DFT results

Y8CSe3S4 in R-3m; PBEsol; electronic DOS in a window of about ±0.4 eV centered on the Fermi energy 0.346 states/eV per atom